[r²SCAN+rVV10] (C2H6OS)(CH2Cl2) in P-1, triclinic: elastic modulus c45 = 0.9 GPa, elastic modulus c46 = -1.0 GPa, elastic modulus c56 = 0.2 GPa
[HSE06] SrCu2(BO3)2 in I-42m: computed minimum direct energy gap = 3.86 eV
[r²SCAN] TaNbAuC in R3m, rhombohedral: unscreened plasma energy of the conduction electrons = 4.92 eV, minimum unscreened ħω_p over polarizations = 4.47 eV, lowest bulk plasmon energy = 17.26 eV, solar energy absorption of an opaque layer = 45 %, luminous transmittance of a 10 nm thick film = 25 %, width of the hyperbolic region = 0.00 eV
[r²SCAN] Ni4CuSi in C2/m: occupation n_3d per Ni atom = 8.9, normalized first moment of the occupied Ni 3d projected density of states about EF = -1.93 eV, occupation n_3d per Cu atom = 9.7, normalized first moment of the occupied Cu 3d projected density of states about EF = -3.02 eV, occupation n_3p per Si atom = 3.1, normalized first moment of the occupied Si 3p projected density of states about EF = -5.33 eV